| formula | space group | method | modulus of rigidity [GPa] | elastic modulus (E) [GPa] | Poisson's ratio (μ) | calculated density [g cm⁻³] | B [GPa] | universal anisotropic index | expt. |
|---|---|---|---|---|---|---|---|---|---|
| TiB | Pnma | r2SCAN | 202 | 462 | 0.14 | 4.60 | 215 | 0.10 | Young's modulus 371 GPa, density 4.5 g/cm³ |
| Sm8CoGa3 | P63mc | r2SCAN | 22.5 | 58.8 | 0.31 | 7.68 | 49.8 | 1.0 | - |
| iridium(IV) fluoride | P2₁2₁2₁ | r2SCAN | 26.0 | 65.3 | 0.25 | 7.10 | 44.4 | 0.52 | - |
| LaCr2Si2C | P4/mmm | r2SCAN | 102 | 247 | 0.21 | 5.74 | 140 | 0.14 | - |
| Ga₂PtRhSr | P4/nmm | r2SCAN | 34.5 | 93.4 | 0.35 | 9.01 | 106 | 0.08 | - |
| ZnCuSe₂ | R3m | r2SCAN | 22.1 | 60.1 | 0.36 | 5.57 | 69.6 | 1.1 | - |
| SmFeB4 | Pbam | r2SCAN | 177 | 404 | 0.14 | 6.90 | 187 | 0.14 | - |
| Mo₃W₂Nb₃ | Immm | r2SCAN | 108 | 282 | 0.31 | 11.8 | 246 | 0.34 | - |
| In₅Sr₅Si | P6̄m2 | r2SCAN | 14.1 | 37.3 | 0.32 | 4.92 | 34.8 | 0.13 | - |
| AlFeCa₂AsO₃ | P4/nmm | r2SCAN | 69.1 | 172 | 0.24 | 4.44 | 109 | 0.80 | - |
| ordered Cd₀.₅Zn₀.₅Te | P4̄m2 | r2SCAN+rVV10 | 18.1 | 48.1 | 0.33 | 5.76 | 47.1 | 0.78 | - |
| ordered Cd₀.₅Zn₀.₅O | Pmn2₁ | r2SCAN | 26.0 | 72.9 | 0.40 | 6.31 | 122 | 2.8 | - |